According to TASK, V_O near the interface of orthorhombic Hf0.5Zr0.5O2 with its (100) face on amorphous SiO2 (3.3 Å into the amorphous SiO2 from interface 2, at a site bonded to 2 Si) (remark: one site in one model; a metastable level in HSE06; the same calculation in HSE06 missed its lab check) has an E(+2/+1) − E_v, orthorhombic Hf0.5Zr0.5O2 of 1.38 eV and an E(+1/0) − E_v, orthorhombic Hf0.5Zr0.5O2 of 0.32 eV.